Experiment gives CaMoO4 (I41/a) a formation enthalpy of -1541.4 kJ/mol (single crystal, 298 K). Within BLYP, powellite (CaMoO₄) (remark: doubtful: it includes the strain energy of another functional's geometry) is found to have a formation enthalpy of -2.72 eV per atom.
Within RPA@PBEsol, intermetallic FeNiCu₂ in P4mm (remark: doubtful: it includes the strain energy of another functional's geometry) is found to have a formation enthalpy of 0.01 eV per atom.
Rb2TeBr4 in I4/mmm was studied in PET-OMat-S (machine-learned potential), where its formation enthalpy equals -1.29 eV per atom.
Within PET-MAD-S 1.6 (machine-learned potential), Rb4SeTe in P4/mmm is found to have a formation enthalpy of -1.24 eV per atom.
As measured, YAlO3 (perovskite, Pnma) has a formation enthalpy of -1813.4 kJ/mol (298 K). Within WC, YAlO3 in P3m1 (remark: doubtful: it includes the strain energy of another functional's geometry) is found to have a formation enthalpy of -3.08 eV per atom.
Ga₄TeS₃H₄ in P1 was studied in HSE06+D3(BJ), where its formation enthalpy equals -0.44 eV per atom.
Within hybrid DFT (HSE06), intermetallic CaPdCu in Imma is found to have a formation enthalpy of -0.54 eV per atom.
Within MS-PBEl, intermetallic PtIrAl₂ in I4̄m2 is found to have a formation enthalpy of -0.81 eV per atom.
Within PBEsol+D3(BJ), K₂AgPO₄ in I4̄2m (remark: doubtful: it includes the strain energy of another functional's geometry) is found to have a formation enthalpy of -1.81 eV per atom.
Within PET-OMAD-S (machine-learned potential), tantalum phosphide (TaP₂) in C2/m is found to have a formation enthalpy of -0.78 eV per atom.
Within vdW-DF-cx, intermetallic KSrMgIn in F4̄3m (remark: doubtful: it includes the strain energy of another functional's geometry) is found to have a formation enthalpy of -0.08 eV per atom.
Within rVV10, ordered VI₀.₇₅Br₁.₂₅ in Cm (remark: not the ground state) is found to have a formation enthalpy of -0.97 eV per atom.
Hf2TiN in P63/mmc was studied in OFR2, where its formation enthalpy equals -0.99 eV per atom.
Experimentally, Cr2N (P-31m) has a formation enthalpy of -105.34 kJ/mol, or -0.36391 eV/atom (298 K). Within PET-OMat-S (machine-learned potential), beta-Cr2N in P-31m is found to have a formation enthalpy of -0.44 eV per atom.
Within PET-OMAD-S (machine-learned potential), LaScIn in P4/nmm is found to have a formation enthalpy of -0.34 eV per atom.
Within DFT (r2SCAN), barium aluminum lead oxide (BaAl₂PbO₆) in R3̄ is found to have a formation enthalpy of -2.52 eV per atom.